Q: What does DFT (r2SCAN) give for ScFe6Al6 [Immm]?
A: The energy gain of noncollinear order over the lowest collinear state is 0.0 meV per magnetic atom, the frozen-geometry noncollinear (NCL) energy gain is 0.0 meV per magnetic atom, the energy gain of noncoplanar order over the lowest coplanar or collinear state is 0.0 meV per magnetic atom, the energy gain ΔE of the lowest spin order identified, collinear or noncollinear, vs. the candidate's own order is 0.0 meV per magnetic atom, the resultant moment per magnetic site with spin orientations relaxed is 1.94 μB and the magnetization allowing for noncollinear spins is 0.76 T.